At the PBEsol ΔSCF on r2SCAN geometries level, B on C's site next to a vacancy of Si in 4H-SiC [P63mc] (4H polytype, charge -3, on the Si site with 4 C at 1.88 to 1.89 Å and the C site with 4 Si at 1.88 to 1.90 Å, atom: B with 3 Si at 1.93 to 1.95 Å, part of the defect) (remark: such values missed their lab check, which had only other elements; less sure, as charge may have moved towards the hole) shows a core-level B 1s binding-energy shift (relative to B on Si's site at charge -1) of -2.86 eV.
According to r2SCAN ΔSCF on r2SCAN+rVV10 geometries, a B atom (in BH2; bonded to 2 H, and to O of the surface) of reacted B2H6 (split into B2H5 (on Mo and O) and H (on Mo)) on Mo(110)-(2×1) with 0.5 ML of O in threefold hollow sites (surface coverage 0.89 nm⁻²) (remark: not checked against measurements; other products may be lower) has a core-level B 1s binding-energy shift (relative to B bonded to 4 H and B in gaseous B2H6, after adding the adsorbate-free surface's work function) of -1.90 eV, an initial-state part of the B 1s shift (relative to B bonded to 4 H and B in gaseous B2H6, after adding the adsorbate-free surface's work function) of 0.80 eV and a final-state (screening) part of the B 1s shift (relative to B bonded to 4 H and B in gaseous B2H6, after adding the adsorbate-free surface's work function) of -2.70 eV.
At the DFT-r2SCAN level, an O atom (bonded to 2 In and 1 Zn; 3.26 Å from the defect) at an O vacancy (charge 0; the missing O was bonded to 3 Ga; nearest metals Ga at 1.6 Å, Ga at 1.6 Å, Ga at 2.4 Å, Ga at 3.2 Å and Zn at 3.4 Å) in amorphous In-Ga-Zn oxide (In:Ga:Zn = 1:2:1) (remark: such values missed their lab check; a learned potential made the glass) shows a quadrupole coupling C_Q of ¹⁷O of 5.39 MHz and a field-gradient asymmetry η of 0.45.
According to LDA on r2SCAN+rVV10 geometries, a freestanding (110)-oriented tetragonal HfO<sub>2</sub> (P42/nmc) thin film with a thickness of 2 cation layers (Miller indices refer to a 3.6 × 3.6 × 5.2 Å cell, 2 O per 26 Å² cell on each surface replaced by 2 F each) (remark: not checked against measurements; the film left that phase as it relaxed, and what it became depends on the search; the bare film was held to its symmetry) has an energy change from the bare film (per O replaced by 2 F, taking up HF and giving off H2O, negative if favorable) of -3.765 eV.
At the transition-state theory on rev-vdW-DF2//r2SCAN+rVV10 level, the reaction Ru(tmm)(CO)3 → C7H5O3Ru* + H* (by C-H scission; Ru(tmm)(CO)3 = tricarbonyl(trimethylenemethane)ruthenium) on clean ruthenium (0001) surface (10 Pa gas pressure, 1.01 nm² cell) (remark: this method missed its lab check on sticking probabilities; with estimated vibrations) shows a log10 of the reverse rate constant in s⁻¹ (250 °C) of 7.3 and a log10 of the reaction probability per collision (250 °C) of 0.0.
According to DFT-r2SCAN, N-doped amorphous In-Ga-O (one N_O, In:Ga = 2:1) (site-averaged, Fermi level at the conduction band minimum (n-type limit), ½N<sub>2</sub> and ½O<sub>2</sub> references) (remark: a learned potential made the glass; not checked against measurements, and a related check on crystals missed; a single hole may be bound too weakly) has a formation energy (charge 0) of 4.65 eV.
According to DFT-PBEsol, the solute Al on the (111) surface of Cu [No. 225] (fcc-site adsorption of atomic Al on the terrace, line density 1 per 7.6 Å of step, non-reconstructed (332) vicinal face with close-packed B steps (triangular risers), 11.7 Å terrace width) has a height above the unrelaxed terrace of 1.80 Å and a shortest Al-Cu distance of 2.39 Å.
At the vdW-DF2 level, PH<sub>3</sub> on the bare (010) surface of orthorhombic NiSi (Pnma, b the shortest lattice parameter) (coverage 0.89 × 10¹⁴ cm⁻², molecular state) (remark: the thin slab distorts; the surface is metastable, as it has a lower form; at best metastable, as a reacted form is lower in r2SCAN+rVV10) shows a shortest bond from adsorbate P to surface Ni of 2.29 Å.
At the PW6B95-D3(BJ)//ωB97X-D3(BJ) level, gas-phase ligand exchange between TaBr<sub>5</sub> and Al(CH<sub>3</sub>)<sub>3</sub> to form Ta(CH<sub>3</sub>)Br<sub>4</sub> and Al(CH<sub>3</sub>)<sub>2</sub>Br (remark: not checked against measurements) shows a reaction enthalpy at 298 K of -37.3 kJ/mol.
According to DFT-HSE06, Al on Sn's site in rutile SnO2 [P42/mnm] (in its lowest form at each charge) (remark: not checked against measurements) has a transition level above valence band (0/-1) of 0.75 eV, a pressure coefficient of the transition level's height above the valence band (0/-1) of -4 meV/GPa and a pressure coefficient of the transition level's depth below the conduction band (0/-1) of 59 meV/GPa.
At the r2SCAN+rVV10 level, a Si atom (bonded to 2 Cl, and to 2 Ru of the surface) of intact adsorbed SiCl2 on bare RuAl(110) (coverage 1.00 per nm²) (remark: at best metastable, as a reacted form is lower) shows a bond length Si-Cl of 2.10 Å, a bond length Si-Ru (to the surface) of 2.35 Å and a height above the adsorbate-free surface's top heavy atom of 1.8 Å.
At the HSE06 on r2SCAN geometries level, a single interstitial Li atom in a-Al<sub>2</sub>O<sub>3</sub> (E<sub>F</sub> − E<sub>VBM</sub> = E<sub>g</sub>/2) (remark: not checked against measurements; a learned potential made the glass) shows a most stable charge state of 1 e.
According to ωB97M-V//ωB97X-D3(BJ), the CFCl + F channel of gas-phase CF<sub>2</sub>Cl dissociation (remark: not checked against measurements) has a bond dissociation energy at 0 K of 3.91 eV.
At the B2GP-PLYP-D3(BJ)//ωB97X-D3(BJ) level, the gas-phase dissociative electron attachment e⁻ + Co(CO)(NO)(NCMe) → Co(CO)(NO)⁻ + MeCN (NCMe: acetonitrile) (remark: not checked against measurements) shows a thermochemical threshold energy at 0 K of -0.13 eV.
At the r2SCAN-D4//ωB97X-D3(BJ) level, the dipolar dissociation (DD) channel e⁻ + In(OAc)<sub>2</sub> → [OAc]⁻ + [In(OAc)]⁺ + e⁻ (gas phase) (remark: not checked against measurements) shows a thermochemical threshold energy at 0 K of 7.76 eV.
According to DFT-PBEsol, the band of the rock of NH2 bonded to Hf and Si (mixed with the twist of NH2 bonded to Hf and Si; one mode per cell) at the reacting site before the step N-HfCl3* + NH3 → N-HfCl2(NH2)* + HCl (earlier: HfCl4 binds at N-H and loses Cl as HCl) on β-Si3N4(0001) with 6.0 NH2 and 6.0 NH per nm² (1.5 nm² cell) (remark: not checked against measurements; less sure, as it couples to atoms that were held; rough, from few k-points) has an infrared intensity (per cell, summed over both in-plane directions) of 150 km/mol.
At the DFT-r2SCAN level, the Si adatom on Si-terminated fluorite CoSi2(311) (ideal surface with the energetically preferred termination) (remark: not checked against measurements; the vibrations may not be converged with the k-points; this ideal face wouldn't be stable in equilibrium) shows a Vineyard attempt frequency (along [0-11]) of 6.7 THz.
At the r2SCAN+rVV10 level, a SrTiO<sub>3</sub>-based perovskite alloy with 1 La on the Sr sublattice and 1 N on the O sublattice per 8 formula units (space group P1, fully optimized lattice, most stable atomic arrangement found) (remark: not checked against measurements) shows a share of O in the valence band edge of 0.55, a share of N in the valence band edge of 0.34, a share of Ti in the valence band edge of 0.07 and a share of Ti in the conduction band edge of 0.93.
According to harmonic transition-state theory on r2SCAN+rVV10//rev-vdW-DF2, the decomposition of adsorbed NO to N and O adatoms over Ru/Si-terminated RuSi(110) (CsCl prototype) (remark: the same calculation in rev-vdW-DF2 missed its lab check on barriers) has a log10 of the forward rate constant in s⁻¹ (200 °C) of 7.1, a log10 of the forward rate constant in s⁻¹ (300 °C) of 7.9, a log10 of the forward rate constant in s⁻¹ (400 °C) of 8.5 and a log10 of the backward rate constant in s⁻¹ (300 °C, per site at unit coverages) of -8.7.
At the DFT-r2SCAN level, a chlorine-on-sulfur substitution complexed with hydrogen at an interstitial site in 2H-S<sub>2</sub>W (2H polytype, at the measured lattice, charge 0, atom: Cl with 2 W at 2.54 Å and 6 S at 2.81 to 3.24 Å, part of the defect) shows a Bader charge of Cl (ground state) of -0.51 e.
According to rev-vdW-DF2, solid CCl3F3Si (SMILES FC(F)(F)[Si](Cl)(Cl)Cl) (molecular crystal, sp. gr. C2/m, Z(primitive) = 2) (remark: this method missed its lab check on differences between like compounds; probably too high, as the crystal has no thermal expansion or disorder) has a sublimation entropy at 298 K and 1 bar of 166 J/(mol K).
According to transition-state theory on rev-vdW-DF2//r2SCAN+rVV10 (no better than guessing on published processes), the initial uptake of tetrakis(dimethylamido)hafnium after the inhibitor (dimethylamino)trimethylsilane (100 Pa; a full layer wherever it stays) on bare W(110) vs. hydroxylated m-ZrO<sub>2</sub>(-111), σ(μ-OH) = 4.5 nm⁻² (precursor pressure of 10 Pa) (remark: this method missed its lab check on sticking probabilities; first steps on ideal surfaces, not a film's selectivity; this approach missed its lab check on selectivity; uptake on W(110) may be too high) has a log10 of the uptake rate on W(110) over that on ZrO2 (150 °C) of 39.9.
According to DD-RSH-CAM, As on Ba's site in rhombohedral BaTiO3 [R3m] (remark: this charge state isn't settled) has a distance from the As atom to its nearest neighbour, O (charge +3) of 1.72 Å, a displacement of the As atom from the lattice site (charge +3) of 1.53 Å, a distance from the As atom to its nearest neighbour, O (charge +1) of 1.81 Å and a displacement of the As atom from the lattice site (charge +1) of 1.01 Å.
According to r2SCAN+rVV10//rev-vdW-DF2, MoN(PF<sub>3</sub>)<sub>2</sub>(ads) on β-Mo<sub>2</sub>N(001) (Mo/N-term.) (remark: the same calculation in rev-vdW-DF2 missed its lab check) has a formation energy (against Mo(s), HF(g), PH3(g), NH3(g) and H2(g)) of -5.09 eV.